First-principles data

loss of O⁻ from the loosely bound NOI⁻ complex to give NI in the gas phase
functional: ωB97M-V//ωB97X-D3(BJ)
remark: not checked against measurements
E_diss at 0 K: 6.59 eV

gas-phase dissociation Mo(iPrCp)2H⁻ → Mo(iPrCp)2 + H⁻
functional: ωB97M-V//ωB97X-D3(BJ)
remark: not checked against measurements
E_diss at 0 K: 2.55 eV

gas-phase dissociation Rh(acac)(cod)⁺ → Rh(acac)⁺ + cod, acac: acetylacetonato, cod: 1,5-cyclooctadiene
functional: ωB97M-V//ωB97X-D3(BJ)
remark: not checked against measurements
E_diss at 0 K: 3.73 eV

gas-phase dissociation Rh(CNMe)⁻ → Rh + CNMe⁻ (as loosely held pieces), CNMe: methyl isocyanide
functional: ωB97M-V//ωB97X-D3(BJ)
remark: not checked against measurements; unsure, as CCSD(T) disagrees; a ground state's spin is unsure; an atom's spin-orbit lowering may be too small
E_diss at 0 K: 2.73 eV

gas-phase dissociation C6H5Cl⁺ → Ph + Cl⁺, parent molecule: chlorobenzene
functional: ωB97M-V//ωB97X-D3(BJ)
remark: not checked against measurements
E_diss at 0 K: 8.30 eV

gas-phase dissociation SnCl4(SMe2)⁻ → SnCl4⁻ + Me2S
functional: ωB97M-V//ωB97X-D3(BJ)
remark: not checked against measurements
E_diss at 0 K: 0.34 eV

gas-phase dissociation Sn(OtBu)3⁺ → Sn(OtBu)2⁺ + OtBu
functional: ωB97M-V//ωB97X-D3(BJ)
remark: not checked against measurements
E_diss at 0 K: 3.04 eV

gas-phase dissociation Ge(OH)(acac)⁺ → Ge(acac) + OH⁺, acac: acetylacetonato
functional: ωB97M-V//ωB97X-D3(BJ)
remark: not checked against measurements
E_diss at 0 K: 9.38 eV

gas-phase fragmentation of the TiCl₄(NH₃)⁻ anion to TiCl₄⁻ and neutral NH₃
functional: ωB97M-V//ωB97X-D3(BJ)
remark: not checked against measurements; far from the other functionals
E_diss at 0 K: 0.44 eV

gas-phase dissociation FeCpH(CO)⁺ (rearranged) → FeCp(CO)⁺ + H
functional: ωB97M-V//ωB97X-D3(BJ)
remark: not checked against measurements; a ground state's spin is unsure
E_diss at 0 K: 2.33 eV

H atom loss from the rearranged gas-phase CHI₃⁺ ion to give CI₃⁺
functional: ωB97M-V//ωB97X-D3(BJ)
remark: not checked against measurements
E_diss at 0 K: 2.35 eV

In⁻ + PH₃ dissociation channel of gaseous In(PH₃)⁻
functional: ωB97M-V//ωB97X-D3(BJ)
remark: not checked against measurements; an atom's spin-orbit lowering may be too small
E_diss at 0 K: 0.06 eV

the gas-phase dissociation BMe(OMe)2⁺ → BMe(OMe)⁺ + OCH3
functional: ωB97M-V//ωB97X-D3(BJ)
remark: not checked against measurements
E_diss at 0 K: 1.40 eV

gas-phase dissociation C6H5F⁺ → Ph⁺ + F, parent molecule: fluorobenzene
functional: ωB97M-V//ωB97X-D3(BJ)
remark: not checked against measurements
E_diss at 0 K: 4.58 eV

gas-phase dissociation Al(allyl)2⁺ → Al(allyl)⁺ (rearranged) + allyl
functional: ωB97M-V//ωB97X-D3(BJ)
remark: not checked against measurements
E_diss at 0 K: 2.89 eV

gas-phase dissociation MoCpF⁺ → MoF⁺ + Cp
functional: ωB97M-V//ωB97X-D3(BJ)
remark: not checked against measurements
E_diss at 0 K: 5.19 eV

gas-phase dissociation GeEtCl⁻ → GeCl⁻ + C2H5
functional: ωB97M-V//ωB97X-D3(BJ)
remark: not checked against measurements
E_diss at 0 K: 2.34 eV

gas-phase dissociation ZnH(OtBu)⁻ → Zn(OtBu) + H⁻
functional: ωB97M-V//ωB97X-D3(BJ)
remark: not checked against measurements; the ion is at best metastable
E_diss at 0 K: 2.61 eV

the gas-phase dissociation NbF3Cl2⁻ → NbF3Cl + Cl⁻
functional: ωB97M-V//ωB97X-D3(BJ)
remark: not checked against measurements
E_diss at 0 K: 2.66 eV

the gas-phase dissociation SnH2(OMe)2⁺ → SnH(OMe)2⁺ + H
functional: ωB97M-V//ωB97X-D3(BJ)
remark: not checked against measurements
E_diss at 0 K: 1.31 eV

gas-phase dissociation SnH3⁺ → SnH2⁺ (as loosely held pieces) + H
functional: ωB97M-V//ωB97X-D3(BJ)
remark: not checked against measurements
E_diss at 0 K: 2.19 eV

the gas-phase dissociation GeH3(NEt2)⁺ → GeH2(NEt2)⁺ + H
functional: ωB97M-V//ωB97X-D3(BJ)
remark: not checked against measurements
E_diss at 0 K: 2.12 eV

gas-phase dissociation BCl2(NMe2)⁺ → BCl(NMe2)⁺ + Cl
functional: ωB97M-V//ωB97X-D3(BJ)
remark: not checked against measurements
E_diss at 0 K: 2.42 eV

dissociation of gaseous TaBr₂⁺ into TaBr and Br⁺
functional: ωB97M-V//ωB97X-D3(BJ)
remark: not checked against measurements; includes a large, rough spin-orbit shift; a ground state's spin is unsure
E_diss at 0 K: 8.33 eV